DFT results

- Si, Pd_Si defect, charge +1, spin 1/2, about C3v symmetry, nucleus: Si with 4 Si at 2.34 to 2.37 Å, 6.1 Å from the atom with the most spin, mean of 3 alike: HSE Voronoi spin population of the atom 0.031 electrons, net s-electron spin within the atom's projector augmented-wave sphere 0.002 electrons, PAW-sphere p spin population of the atom 0.012 electrons, d contribution to the site's PAW-sphere spin magnetisation 0.001 electrons
- 4H-SiC, F_C defect, 4H polytype, charge 0, spin 1/2, on the quasi-cubic site of C, about Cs symmetry, nucleus: F with 1 Si at 1.65 Å, part of the defect, 2.27 Å from the atom with the most spin: HSE Voronoi spin population of the atom 0.019 electrons, net s-electron spin within the atom's projector augmented-wave sphere 0.002 electrons, PAW-sphere p spin population of the atom 0.006 electrons